Within DFT (r2SCAN), FeCuAl₂ (space group Fm3̄m) is found to have a free-carrier plasma frequency of 4.73 eV, an rms Fermi velocity ⟨v_F²⟩^(1/2) of 5.77 ×10⁵ m/s and a figure of merit ρ0λ of 13.2 ×10⁻¹⁶ Ω m². Within DFT (r2SCAN), TiW₂Mn (space group F4̄3m) is found to have a volume-normalized absorption cross section of a small nanosphere in water (400–700 nm) of 12 μm²/μm³ and a volume-normalized absorption cross section of a small nanosphere in water (700–1350 nm) of 3.2 μm²/μm³.